Computed values

## Pt1 S4 Ta1, free-standing 2D crystal
WC results
remark: doubtful: it includes the strain energy of another functional's geometry
mixing energy relative to isostructural TaS2 and PtS2 sheets: 132.8 meV per atom

## Pt1 S8 Ta3, free-standing 2D crystal
PBEsol results
remark: doubtful: it includes the strain energy of another functional's geometry
mixing energy relative to isostructural TaS2 and PtS2 sheets: 103.8 meV per atom